Simulation summary

* As₄CdIn₄S (space group R3m): r2SCAN+rVV10 incompressibility 60 GPa
* K2LiLuH6 (space group Fm-3m): r²SCAN density 2.97 g/cm3, energy relative to competing phases 99 meV atom⁻¹, cohesion energy 2.55 eV per atom
* GeLi₂MgSe₄ (space group Pmn2₁): the study of doping limits (r2SCAN+rVV10, against HSE06's band edges) p-type doping limit relative to the valence band maximum 0.79 eV, n-type doping limit below the conduction band minimum 1.21 eV, lower of the two doping limits, each measured into the gap from its band edge 0.79 eV
* AgBeAlTe3 (space group C2221), carriers: holes: HSE06 with spin-orbit coupling where it matters, at 300 K valence-band DOS effective mass md* from HSE06 0.40 m0
* La₄OSb₂ (space group I4/mmm): r2SCAN+rVV10 incompressibility 70 GPa
* BGe₁₅Nb₃₂ (space group Cm): PBEsol density 8.51 g/cm3, energy relative to competing phases 21 meV atom⁻¹, total DOS at the Fermi energy 0.40 per eV per atom
* Ruddlesden-Popper barium orthoplumbate, (001) facet, slab: large: the study of adsorption in HSE06+D4 (starting from r2SCAN's structures) energy of adsorption of CO from the D4-corrected HSE06 hybrid functional -0.85 eV
* AsHfRbSe (space group P2₁/m), start: r²SCAN, carriers: electrons: G0W0 from r2SCAN, with spin-orbit coupling where it matters, at 300 K G0W0 electron density-of-states effective mass 1.23 m0
* HfLa₂N₃ (space group P3̄m1): r²SCAN density 8.83 g/cm3, energy relative to competing phases 61 meV atom⁻¹, cohesion energy 6.40 eV per atom, total DOS at the Fermi energy 0.21 per eV per atom
* Al₃CuPd₂ (space group P3̄m1), neutral copper vacancy defect: r²SCAN change in net spin moment caused by a single vacancy 0.00 μ_B
* BaLu2O4 (space group Cmcm): r²SCAN atomic volume 15.0 Å^3/atom
* Cs2Sn2O3 (space group R-3m): HSE06 theoretical minimum direct band gap 1.71 eV, theoretical Eg (with SOC) 1.63 eV, density 4.92 g/cm3, energy relative to competing phases 27 meV atom⁻¹ [measured: Cs2Sn2O3 (orthorhombic, Pnma): density = 4.84 g/cm³]
* Ru2TaIn (space group Fm-3m), (331) surface: r2SCAN+rVV10 electron work function 4.42 eV
* BaCe₂Ir₅ (space group R3̄m), without spin polarization: r²SCAN density 11.03 g/cm3, cohesion energy 6.30 eV per atom, total DOS at the Fermi energy 1.393 per eV per atom
* Co₁₁Ge₁₂Nb₁₃ (space group Pm), compare: mixture: LDA against the same mixture relaxed again ΔE_LDA vs. competing-phase mixture 88 meV atom⁻¹
* germanium (space group P4₃2₁2), interstitial hydrogen: r2SCAN, against HSE06's band edges donor CTL below the CB minimum 0.06 eV, depth of the deepest CTL from the closest band edge 0.06 eV, EA − EV 0.87 eV, formation energy of interstitial H⁺ with the Fermi level at the valence band maximum 0.99 eV
* Mg₂NNaZr₂ (space group P3̄m1): r²SCAN atomic volume 21.0 Å^3/atom
* MgZr4O9 (space group C2/m): r²SCAN depth of the hole polaron level 1.97 eV, EST (hole) 0.83 eV, O-site self-trapped hole (STH) level above the valence band edge 1.97 eV
* MnO₇SSe (space group P3̄): r2SCAN+rVV10 modulus of rigidity 31 GPa, Young's modulus 73 GPa
* Mg₁₁Y₂ (space group I4̄3m): a learned potential, on a structure that the potential relaxed and DFT didn't V_MLIP (MLIP-relaxed geometry, not DFT-relaxed) 24.42 Å^3/atom, MLIP formation energy (MLIP-relaxed structure, no DFT relaxation) 0.005 eV per atom, ML-potential decomposition energy (negative if stable, structure relaxed by the potential and not by DFT) 60 meV atom⁻¹
* Ba₃O₂Te (space group Immm): r2SCAN+rVV10 formation enthalpy -2.60 eV per atom
* CaCdO₁₂Pd₂Sn₄ (space group Pmmm): r2SCAN+rVV10 modulus of rigidity 69 GPa, Young's modulus 185 GPa
* half-Heusler ZrIrAs (space group F-43m), (110) surface: r²SCAN electron work function 3.83 eV
* Al₁₇Gd₈Lu₄N₃O₄₅Si₃ (space group P1): r²SCAN modulus of rigidity 111 GPa, Young's modulus 279 GPa